gas-phase reaction InMe2(OiPr) → InHMe2 + Me2CO by PBE0-D3(BJ) -> magnitude of the imaginary frequency at the transition state 584 cm-1, interatomic distance between carbon and hydrogen in the transition state, for the bond that breaks 1.750 Å, interatomic distance between indium and oxygen in the transition state, for the bond that breaks 2.271 Å, length of the incipient In-H bond at the first-order saddle point 1.868 Å
the gas-phase reaction Ir(EtCp)(CO)2 + H2 → IrH(CO)2 + EtCpH by PBE0-D3(BJ) -> magnitude of the imaginary frequency at the transition state 1183 cm-1, H···H separation in the TS geometry for the bond undergoing cleavage 1.162 Å, interatomic distance between iridium and carbon in the transition state, for the bond that breaks 2.875 Å, length of the incipient C-H bond at the first-order saddle point 1.479 Å, length of the incipient Ir-H bond at the first-order saddle point 1.676 Å
gas-phase reaction SnMe4 + H2O → SnMe3(OH) + CH4 by PBE0-D3(BJ) -> magnitude of the imaginary frequency at the transition state 1278 cm-1, interatomic distance between oxygen and hydrogen in the transition state, for the bond that breaks 1.182 Å, interatomic distance between tin and carbon in the transition state, for the bond that breaks 2.547 Å, length of the incipient C-H bond at the first-order saddle point 1.437 Å, length of the incipient Sn-O bond at the first-order saddle point 2.242 Å
gas-phase reaction Se(vinyl)2 → SeH(vinyl) + C2H2 by ωB97M-V -> magnitude of the imaginary frequency at the transition state 981 cm-1, interatomic distance between carbon and hydrogen in the transition state, for the bond that breaks 1.308 Å, interatomic distance between selenium and carbon in the transition state, for the bond that breaks 2.678 Å, length of the incipient Se-H bond at the first-order saddle point 1.808 Å
gas-phase reaction Ag(OtBu) → Ag(OH) + Me2C=CH2 by ωB97M-V (remark: the program warned about an electronic state) -> magnitude of the imaginary frequency at the transition state 1213 cm-1, interatomic distance between carbon and hydrogen in the transition state, for the bond that breaks 1.606 Å, interatomic distance between oxygen and carbon in the transition state, for the bond that breaks 1.561 Å, length of the incipient O-H bond at the first-order saddle point 1.101 Å
gas-phase reaction Rh(allyl)(cod) + NH3 → Rh(NH2)(cod) + propene, cod: 1,5-cyclooctadiene by PBE0-D3(BJ) -> magnitude of the imaginary frequency at the transition state 1044 cm-1, interatomic distance between nitrogen and hydrogen in the transition state, for the bond that breaks 1.441 Å, interatomic distance between rhodium and carbon in the transition state, for the bond that breaks 3.461 Å, length of the incipient C-H bond at the first-order saddle point 1.281 Å, length of the incipient Rh-N bond at the first-order saddle point 2.046 Å
the gas-phase reaction WCl6 + HF → WFCl5 + HCl by PBE0-D3(BJ) -> magnitude of the imaginary frequency at the transition state 397 cm-1, interatomic distance between fluorine and hydrogen in the transition state, for the bond that breaks 1.205 Å, interatomic distance between tungsten and chlorine in the transition state, for the bond that breaks 2.833 Å, length of the incipient Cl-H bond at the first-order saddle point 1.459 Å, length of the incipient W-F bond at the first-order saddle point 2.103 Å
the gas-phase reaction Rh(acnac)3 + NH3 → Rh(NH2)(acnac)2 + Hacnac, acnac: 4-methylamino-3-penten-2-onato by PBE0-D3(BJ) -> magnitude of the imaginary frequency at the transition state 609 cm-1, interatomic distance between nitrogen and hydrogen in the transition state, for the bond that breaks 1.422 Å, interatomic distance between rhodium and nitrogen in the transition state, for the bond that breaks 3.655 Å, length of the incipient N-H bond at the first-order saddle point 1.174 Å, length of the incipient Rh-N bond at the first-order saddle point 2.023 Å
gas-phase reaction Cu(hfac)2 → Cu(hfac)(CF3) + CF3C(O)CHCO, hfac: hexafluoroacetylacetonate by PBE0-D3(BJ) (remark: a bond opens before this saddle, over an unknown barrier) -> magnitude of the imaginary frequency at the transition state 194 cm-1, C–C separation in the transition state of the bond undergoing scission 2.154 Å, Cu-O separation at the saddle point for the dissociating bond 1.907 Å, transition-state Cu–C distance for the bond being formed 2.251 Å
gas-phase reaction In(nBu)Cl2 → InHCl2 + C4H8, C4H8: 1-butene by PBE0-D3(BJ) -> magnitude of the imaginary frequency at the transition state 920 cm-1, interatomic distance between carbon and hydrogen in the transition state, for the bond that breaks 1.719 Å, interatomic distance between indium and carbon in the transition state, for the bond that breaks 2.259 Å, length of the incipient In-H bond at the first-order saddle point 1.854 Å
the gas-phase reaction Al(N(CH3)2)2Cp → AlH(N(CH3)2)Cp + CH3NCH2 by PBE0-D3(BJ) -> magnitude of the imaginary frequency at the transition state 470 cm-1, C-H separation at the saddle point for the dissociating bond 1.847 Å, Al-N separation at the saddle point for the dissociating bond 1.99 Å, transition-state Al–H distance for the bond being formed 1.706 Å
gas-phase reaction Y(OEt)3 + NH3 → Y(NH2)(OEt)2 + EtOH by PBE0-D3(BJ) -> magnitude of the imaginary frequency at the transition state 240 cm-1, interatomic distance between nitrogen and hydrogen in the transition state, for the bond that breaks 1.524 Å, interatomic distance between yttrium and oxygen in the transition state, for the bond that breaks 2.309 Å, length of the incipient O-H bond at the first-order saddle point 1.081 Å, length of the incipient Y-N bond at the first-order saddle point 2.296 Å
the gas-phase reaction Ru(EtCp)(dmpd) + NH3 → Ru(EtCp)(NH2) + Hdmpd, dmpd: 2,4-dimethylpentadienyl by PBE0-D3(BJ) -> magnitude of the imaginary frequency at the transition state 956 cm-1, interatomic distance between nitrogen and hydrogen in the transition state, for the bond that breaks 1.439 Å, interatomic distance between ruthenium and carbon in the transition state, for the bond that breaks 3.445 Å, length of the incipient C-H bond at the first-order saddle point 1.274 Å, length of the incipient Ru-N bond at the first-order saddle point 2.068 Å
the gas-phase reaction TaCl4(NHiPr) → TaHCl4 + HN=CMe2 by PBE0-D3(BJ) -> magnitude of the imaginary frequency at the transition state 318 cm-1, interatomic distance between carbon and hydrogen in the transition state, for the bond that breaks 1.836 Å, interatomic distance between tantalum and nitrogen in the transition state, for the bond that breaks 2.200 Å, length of the incipient Ta-H bond at the first-order saddle point 1.815 Å
gas-phase reaction AlH(CH3)Cl → AlCl + CH4 by PBE0-D3(BJ) -> magnitude of the imaginary frequency at the transition state 1459 cm-1, Al-C separation at the saddle point for the dissociating bond 2.177 Å, Al-H separation at the saddle point for the dissociating bond 1.57 Å, transition-state C–H distance for the bond being formed 1.728 Å
gas-phase reaction Zr(CH3)2Cp2 → Zr(CH2)Cp2 + CH4 by PBE0-D3(BJ) -> magnitude of the imaginary frequency at the transition state 1241 cm-1, C-H separation at the saddle point for the dissociating bond 1.657 Å, Zr-C separation at the saddle point for the dissociating bond 2.517 Å, transition-state C–H distance for the bond being formed 1.381 Å